[one-shot HSE06 on r2SCAN+rVV10 orbitals and geometries] freestanding (110)-oriented tetragonal ZrO2 (P42/nmc) thin film with a thickness of 6 cation layers, indices defined for lattice constants 3.6, 3.6, 5.2 Å, nothing adsorbed (remark: this method missed its lab check; it may have no barrier to the lower form; only metastable; the k-mesh can miss a band edge): bulk-referenced ionization potential (average of the two surfaces) = 8.82 eV
[r2SCAN+rVV10] a free-standing (111) film of 5 cation layers cut from polar orthorhombic (Pca21) Hf0.5Zr0.5O2, polar axis c, Hf and Zr in alternate planes, with 2 × (O replaced by NH) on each face per 45 Å² cell (remark: not checked against measurements; sensitive to the arrangement of H; the k-mesh can miss a band edge): ionisation energy of the positively polarised face = 4.72 eV, ionisation energy I of the surface with negative bound charge = 6.21 eV, E_ea (positively polarised face) = 1.59 eV, EA of the negatively polarized surface = 3.07 eV, calculated energy gap (counting any surface states) = 3.14 eV